r²SCAN gives hafnium at the (11-21)[1-100] symmetric tilt grain boundary in hcp ruthenium (one solute atom per 0.84 nm²) (remark: not checked against measurements; the host has moments that may be an artifact) a surface segregation energy from a substitutional site in bulk Ru, solute left at its as-cleaved site (negative if bound) of -1.11 eV.